Simulation summary

Q: What does r2SCAN meta-GGA give for Er2Mn2O7 in Fd-3m, #227 (remark: 4f moments left out)?
A: The resultant moment per magnetic site with spin orientations relaxed is 3.00 Bohr magnetons and the μ₀M (noncollinearity allowed) is 0.59 T.